Computed values

With DFT-PBEsol, we obtain for the (100) face of orthorhombic ruthenium diboride (8.5 Å thick layer) an avg. NN distance rNN of 1.882 Å, a height difference between the highest and lowest nuclei in the film of 6.972 Å and a minimum interatomic distance of 1.704 Å.
With DFT-PBE, we obtain for a film with its surfaces parallel to the (100) planes of tantalum trialuminide (≈8 Å thick, Al → Ga substitution at the outermost Al sites) an avg. NN distance rNN of 2.724 Å, a thickness between the outermost atoms of 6.061 Å and a substituent–host nearest-neighbor distance in the film of 2.731 Å.
With DFT-PBEsol, we obtain for the (110) face of marcasite iron ditelluride [Pnnm] (11.9 Å thick layer) (remark: doubtful) an avg. NN distance rNN of 2.496 Å, a height difference between the highest and lowest nuclei in the film of 11.02 Å and a minimum interatomic distance of 2.413 Å.
Calculations on the (001) face of Mg2Zn [C2/c] (12.4 Å thick layer) with DFT-PBE yield an avg. NN distance rNN of 2.927 Å, a height difference between the highest and lowest nuclei in the film of 10.19 Å and a minimum interatomic distance of 2.913 Å.